Calculated properties

Crystal; Space group; Functional; Semilocal EA [eV]; Ionisation potential from a semi-local functional [eV]
La3SbO7 (101); Cmcm; r2SCAN+rVV10; 2.36; 6.02